DFT results

## amorphous In-Ga-Zn oxide (In:Ga:Zn = 1:4:1), Ga atom (bonded to 5 O at 1.83 to 2.02 Å), defect-free, quenched sample 1
r²SCAN with semicore states results
remark: such values missed their lab check; a learned potential made the glass
C_Q (e²qQ/h) of ⁷¹Ga: -20.4 MHz

## anion fragmentation (GeH(OH)₂⁻ → GeH(OH) + OH⁻, gas phase)
ωB97M-V//ωB97X-D3(BJ) results
remark: not checked against measurements
ΔE_diss(0 K): 2.92 eV

## third transition state in the aqueous cleavage of the Si-Si bond of Si(SiH3)2(OH)-SiH3 (a cluster model of silicon) by F⁻, no further explicit waters, etchant at 1 mol/L, associative path; at this point: H transfer
ωB97M-V/SMD//B3LYP-D4 results
q_IAO(central Si): 1.11 e
IAO charge on the leaving Si: -0.05 e

## TiN(111), with a full layer of NH in the places of the next N, MoO2Cl2 adsorbed, 0.93 nm² cell
r²SCAN+rVV10 results
remark: crowded by its periodic images; the adsorbed molecule is an ion
change in surface dipole moment per simulation cell upon adsorption (positive when its positive end faces outward): -1.22 e Å
adsorbate-induced work function shift: 2.37 eV
adsorption-energy ZPE correction: 0.00 eV
harmonic ΔS of adsorption at 250 °C and 1 bar: -154 J/(mol K)

## AlF2I adsorbed on Al/Ir-terminated IrAl(110)
rev-vdW-DF2 results
remark: a pose with a barely broken bond is lower; some starts fell apart, so it may be short-lived
shortest Al–Ir bond length between adsorbate and surface: 2.42 Å
minimum Al(ads)-Al(surf) bond distance: 2.84 Å
shortest F–Al bond length between adsorbate and surface: 1.91 Å
shortest I–Ir bond length between adsorbate and surface: 2.80 Å
longest Al–F bond in the adsorbed species: 1.81 Å
d_Al–I of the adsorbed species: 2.77 Å

## Al₄Ca in I4/mmm, Ca on Al's site paired with one Al vacancy
r²SCAN results
remark: not checked against measurements
activation volume of migration along the c axis: 17.5 Å³
ν* (Vineyard), ∥ c: 23 THz
absolute value of the imaginary vibrational frequency at the transition state for the jump along the c axis: 2.1 THz

## reaction Ru(C2H5)Cp(CO)2* → Ru(C2H5)Cp(CO)* + CO* on Ru(0001) precovered with 1.3 (Cp) per nm², lateral cell area: 1.59 nm²
rev-vdW-DF2 results
r(Ru···C) of the scissile bond in the transition structure: 2.38 Å
magnitude of the TS imaginary frequency with the slab atoms held fixed: 51 cm⁻¹
net charge on the adsorbate at the saddle point (Bader partitioning): -0.82 e
ΔZPE‡ (forward): -0.03 eV

## Ni(EtCp) adsorbed on Ni-terminated δ-Ni2Si(100) (axes b < a < c)
r²SCAN+rVV10//rev-vdW-DF2 results
remark: the same calculation in rev-vdW-DF2 missed its lab check
ΔE_f (vs. Ni(s), CH₄(g), H₂(g)): 5.76 eV

## Al–Gd co-doped polar o-phase HfO₂ (Pca2_1) with Al on 3.12% and Gd on 3.12% of cation sites, compensated by vacancies on 1.56% of O sites, relaxed lattice parameters and positions (zero stress), one Hf₃₀AlGdO₆₃ SQS, no configurational averaging
r²SCAN results
remark: not checked against measurements
cell parameter a: 5.259 Å
lattice constant b: 5.041 Å
unit-cell edge c: 5.079 Å

## ZnInGaO₄ in R3m, zirconium at the gallium position (Zr_{Ga}), orientationally averaged, ordered configuration, 1×10²⁰ cm⁻³ defects in the +1 charge state, without scattering by free carriers
HSE06 (partly with r²SCAN force constants) + T-matrix and Boltzmann transport results
remark: the same calculation in r2SCAN missed its lab check on dopants that give free carriers; the defect's scattering is probably a little low; the real, disordered material conducts heat much less well
lattice thermal conductivity (T = 300 K, boundary mean free path Λ_b = 20 nm): 5.58 W m⁻¹ K⁻¹
lattice thermal conductivity (T = 300 K, boundary mean free path Λ_b = 100 nm): 10.0 W m⁻¹ K⁻¹
lattice thermal conductivity (T = 300 K, boundary mean free path Λ_b = 1000 nm): 17.1 W m⁻¹ K⁻¹

## clean (10-10)-oriented slab of wurtzite ZnO, reaction Zn* + 2 CH3OH(g) → Zn vacancy holding 2 H + Zn(OCH3)2(g) at a top Zn atom (originally bonded to 3 O), A = 1.34 nm² per surface cell
rev-vdW-DF2//r²SCAN+rVV10 results
remark: r2SCAN+rVV10 missed its lab check on which materials etch
energy of the overall reaction per atom removed: 0.70 eV

## clean In₀.₅Ga₀.₅As(110) with adsorbed ZrCl₄, intact molecule, surface coverage 0.69 nm^-2
r²SCAN+rVV10 results
remark: the alloy is an ordered stand-in
shortest bond from adsorbate Cl to surface In: 2.82 Å
shortest bond from adsorbate Zr to surface As: 2.70 Å
shortest bond from adsorbate Cl to surface Ga: 2.49 Å
maximum change in Zr–Cl bond length upon adsorption: 0.204 Å